Within DFT-HSE06, NiPd2CoFe3Mn (C2/m, #12) (remark: doubtful: it includes the strain energy of another functional's geometry) is found to have an excess enthalpy over a mechanical mixture of I4/mmm Fe4CoPd2Ni and I4/mmm Mn4CoPd2Ni of 48.02 meV per atom.
Within vdW-DF-C09, intermetallic MnFe2Co (P-6m2, #187) (remark: doubtful: it includes the strain energy of another functional's geometry) is found to have a formation energy per atom of -0.02 eV atom⁻¹.
Within DFT-r2SCAN, a neutral Ru-on-Ti antisite (site 3 of 4) in Ti4TaRu3Cu2 (Cm) (30-atom cell) is found to have an average nearest-neighbor outward relaxation at the defect site of 0.154 Å and a maximum atomic displacement in the host lattice of 0.289 Å.
Within PBEsol+DMFT, TiMn2Cd (P4/mmm) is found to have a highest long-lived on-site d-electron moment in the paramagnetic (PM) phase of 2.277 μB and an instantaneous d-shell moment (maximum over sites) of 2.844 μB.
Within DFT-HSE06, Ge(As) (site 1 of 5) in ordered In0.25Al0.75As (P-4m2, #115) (6.25% Ge substitution) is found to have a calculated largest energy gap near the Fermi level of 1.374 eV and a calculated E_gap (HOMO-LUMO) of 0.000 eV.
Within v2-sregTM, a neutral Al vacancy in Sc2AlSi2 (Immm) (40-atom cell) is found to have a DOS near EF (about ±0.4 eV) of 0.500 states/eV per atom.
Within DFT-r2SCAN, Na(Mo) (site 1 of 2) in molybdenum mononitride (P31c, #159) (1 in every 16 substituted) is found to have a DOS near EF (about ±0.4 eV) of 0.392 states/eV per atom.
intermetallic Mn3Fe4 (Fmm2, #42) was studied in MEAM (force field), where its bulk elastic modulus equals 158 GPa.
Co4Fe5WVTi (P1, #1) was studied in DFT-r2SCAN (remark: doubtful), where its DOS near EF (about ±0.4 eV) equals 0.820 states/eV per atom, its spin polarisation in the vicinity of the Fermi level equals -70.97 % and its largest local spin magnetic moment μ_spin equals 2.199 μB.
Within B1WC, Ga3Al2As3PSb (C2) is found to have a calculated bandgap of 1.41 eV.
Within DFT-HSE06, intermetallic ScCo4Zn (F-43m, #216) is found to have a DOS near EF (about ±0.4 eV) of 0.376 states/eV per atom, a spin polarisation in the vicinity of the Fermi level of 2.94 % and a largest local spin magnetic moment μ_spin of 1.935 μB.
A (010) slab of HfBa2OS3 (Immm, #71) (d_slab = 5.0 Å) was studied in DFT-HSE06, where its calculated bandgap equals 3.63 eV.
Ti(W) (site 2 of 2) in MoWS3Se (P-6m2, #187) (1 in every 6 substituted) was studied in r2SCAN+D3(BJ), where its substitution energy equals -0.71 eV.
Ca8As4BrClI2 (P2/m, #10) was studied in DFT-r2SCAN (remark: doubtful), where its me* equals 0.46 m₀.
Within vdW-DF2, CoGa2Al6 (P31m) is found to have a DOS near EF (about ±0.4 eV) of 0.386 states/eV per atom.
Within AM05, Au substituting for Sn in alpha-PbO2-type SnO2 (Pbcn) (12.5% Au) (remark: doubtful) is found to have a cell spin magnetic moment of 0.300 μB and a largest local spin magnetic moment μ_spin of 0.095 μB.
A (100)-cut slab of HgTlCl (mercury thallium chloride) (~9 Å thick, indexed on the ordered crystal's axes, outermost Cl replaced by I) was studied in SCAN+rVV10, where its electron affinity (EA) equals 4.09 eV.
Pt6Al7InSi (platinum aluminum indium silicide) (P1, #1) was studied in DFT-HSE06, where its mean atomic volume equals 16.2 Å³/atom.
As(S) (site 2 of 2) in Sc3InS6 (scandium indium sulfide) (R3, #146) (1 in every 24 substituted) was studied in DFT-r2SCAN, where its cell spin magnetic moment equals 1 μB and its largest local spin magnetic moment μ_spin equals 0.448 μB.
Within DFT-PBEsol, As(Mo) in β-molybdenum disilicide (P6222, #180) (1 in every 9 substituted) is found to have a calculated E_gap (HOMO-LUMO) of 0.000 eV.
Cl(B) in Mg2Rh5GaB2 (magnesium rhodium gallium boride) (P4/mbm, #127) (1 in every 8 substituted) was studied in DFT-r2SCAN, where its unit-cell edge length a equals 9.362 Å, its cell parameter along the c axis equals 2.966 Å, its average nearest-neighbor distance at the 6-coordinate dopant site equals 2.305 Å and its ΔV_atom/V_atom equals 2.499 %.
Within sX-LDA, a (010) slab of AlGaBAs3 (Cm, #8) (d_slab = 3.8 Å) is found to have an electron affinity (EA) of 3.79 eV.
A (001) slab of ZrNiGe (zirconium nickel germanide) (Pnma, #62) (d_slab = 14.6 Å) was studied in MS-PBEl, where its DOS near EF (about ±0.2 eV) equals 0.538 states/eV per atom.
Within r2SCAN-L, a neutral Pd vacancy (site 1 of 2) in Nb12Pd3In (Pmmm) (32-atom cell) is found to have a DOS near EF (about ±0.4 eV) of 1.106 states/eV per atom.
Pt2LuYLi2Ge2 (P-4m2, #115) was studied in DFT-HSE06, where its mass per unit volume equals 10.05 g/cm³, its nearest-neighbor distance averaged over all atoms equals 2.785 Å, its mean Lu–neighbor distance (8 nearest neighbors) equals 2.777 Å and its mean Y–neighbor distance (8 nearest neighbors) equals 2.812 Å.
Within DFT-r2SCAN, a (110) slab of intermetallic TiRuFeAl (F-43m, #216) (d_slab = 6.3 Å) (remark: doubtful) is found to have a magnetic moment of 0.41 μ_B/atom.
In(Ti) in B2 RuTi (1 in every 16 substituted) was studied in DFT-PBEsol, where its DOS near EF (about ±0.4 eV) equals 0.276 states/eV per atom.
Lu(Sc) (5-fold site) in Sc5Te3 (scandium telluride) (P-31m, #162) (1 in every 30 substituted) was studied in DFT-HSE06, where its DOS near EF (about ±0.4 eV) equals 0.602 states/eV per atom.
intermetallic HfAg5 (P4/mmm, #123) was studied in DFT-PBEsol, where its elastic stiffness constant C33 equals 152.2 GPa, its elastic stiffness constant C44 equals 64.87 GPa, its Poisson's ratio (Hill) equals 0.361, its longitudinal acoustic velocity (polycrystalline average) equals 3.818 km/s, its transverse wave speed cT in a polycrystalline solid equals 1.778 km/s and its θD from elastic constants equals 230.4 K.
MgHfNi2 (P4/mmm) was studied in DFT-r2SCAN, where its DOS near EF (about ±0.4 eV) equals 0.675 states/eV per atom.
intermetallic Nb5Mo4Al (P4/mmm, #123) was studied in DFT-PBEsol, where its bulk elastic modulus equals 209 GPa.
Within HSE06+D3(BJ), a two-dimensional crystal of TeAsCl (P3m1, #156) (layer number N = 1) is found to have a calculated bandgap of 2.35 eV.